Ti₃Ni (Pm3̄m, no. 221) by PBE (remark: doubtful: the cell and its end members may not have kept one structure) -> mixing energy relative to Ti and Ni in the Fm3̄m structure -125.4 meV/atom